## Pt4SSe4Te3 (space group P1), Bi substituting for Pt (next to 1 S, 1 Se and 4 Te), 1 in 8
rVV10 results
lattice constant a: 3.908 Å
lattice constant b: 6.809 Å
lattice constant c: 11.70 Å
mean distance from the doped site to its 6 nearest neighbours: 2.946 Å
change in volume per atom: 4.749 %